We ran transition-state theory on HSE06-D3(BJ)//r2SCAN+rVV10 (no better than guessing on published processes) on the initial uptake of BCl3 with no inhibitor on Ge(100) (bare, buckled dimers, p(2×2)) vs. SiO2 (amorphous, 4.1 OH nm⁻²) (precursor at 10 Pa) (remark: r2SCAN+rVV10 missed its lab check on sticking probabilities; first steps on ideal surfaces, not a film's selectivity; one patch of a glass that a learned potential made; the limits are for a further step that takes 1 s or no time; the slab has a lower form; this approach missed its lab check on selectivity; uptake on bare Ge may be too low) and found that its lower-limit uptake-rate ratio of bare germanium to SiO2 at 400 °C (log10 scale) is -3.9, its lower-limit uptake-rate ratio of bare germanium to SiO2 at 500 °C (log10 scale) is -4.9, its lower-limit uptake-rate ratio of bare germanium to SiO2 at 600 °C (log10 scale) is -5.7, its upper limit of log10 selectivity (ratio of uptake rates) for bare Ge over SiO2 at 400 °C is 0.8, its upper limit of log10 selectivity (ratio of uptake rates) for bare Ge over SiO2 at 500 °C is 1.1 and its upper limit of log10 selectivity (ratio of uptake rates) for bare Ge over SiO2 at 600 °C is 1.4.